Simulation summary

Formula, Case, Theory, Remark, Result
"clean, distorted cubic TaN(100) surface", "N atom (bonded to 2 C and Zr, and to Ta of the surface; N-C 1.47 to 1.48 Å, N-Zr 2.18 Å, N-surface Ta 2.34 Å) of intact adsorbed Zr(NEtMe)4, surface concentration Γ = 0.65 nm⁻²", r2SCAN ΔSCF on r2SCAN+rVV10 geometries, "not checked against measurements; the thin slab distorts; the surface is metastable, as it has a lower form; the slab is probably too thin, so it may be 0.4 eV off", "initial-state part of the N 1s shift (relative to N bonded to 2 C and Zr in gaseous Zr(NEtMe)4, after adding the adsorbate-free surface's work function) 2.05 eV"
(101)-oriented α-cristobalite SiO2 with a single-silanol surface concentration of 4.9 × 10¹⁴ cm⁻², "N atom (in C4H11N2Sb; bonded to 2 C and Sb; accepting an H bond from O) of the adsorbed product of the step O-Sb(NMe2)2* + H → O-Sb(NMe2)(NMeCH2)* + H2 (earlier: Sb(NMe2)3 binds at O-H and loses NMe2 as HNMe2), surface concentration Γ = 0.61 nm⁻²", r2SCAN ΔSCF on r2SCAN+rVV10 geometries, not checked against measurements; the product may have lower forms, initial-state part of the N 1s shift (relative to N bonded to 2 C and Sb in gaseous Sb(NMe2)3) 1.40 eV
"Ru(0001), with a full layer of H in fcc hollows", "N atom (in a molecule with no bond to the surface; bonded to 2 C and Si; one of 2 alike) of intact adsorbed SiMe2(NMe2)2, coverage 0.99 per nm²", r2SCAN ΔSCF on r2SCAN+rVV10 geometries, "not checked against measurements; at best metastable, as a reacted form is lower", "initial-state part of the N 1s shift (relative to N bonded to 2 C and Si in gaseous SiMe2(NMe2)2, after adding the adsorbate-free surface's work function) 1.21 eV"
c-boron nitride, "defect pair of a beryllium substitutional on boron and a beryllium substitutional on boron, charge 0, atom: N with 3 B at 1.52 to 1.54 Å and 1 Be at 1.62 Å, 1.6 Å from the defect", r2SCAN ΔSCF, such values missed their lab check; the ground state's spin is unsure, initial-state N 1s binding-energy shift with respect to the pristine crystal -1.21 eV
adsorbate-free wurtzite-type ZnO(10-10), "N atom (in FN; bonded to F, and to O of the surface) of reacted NF3 (split into FN (on O) and 2 × F (on Zn)), surface concentration Γ = 0.75 nm⁻²", r2SCAN ΔSCF on r2SCAN+rVV10 geometries, not checked against measurements; other products may be lower; functionals disagree widely, initial-state N 1s chemical shift referenced to N bonded to 3 F atoms in the free NF3 molecule -1.52 eV
bare TiN (100) substrate, "N atom (bonded to 2 C and Hf) of intact adsorbed Hf(NEtMe)4, surface concentration Γ = 0.56 nm⁻²", r2SCAN ΔSCF on r2SCAN+rVV10 geometries, "its lab check passed, but had no case like this", ΔBE_initial(N 1s) vs. substrate peak -0.06 eV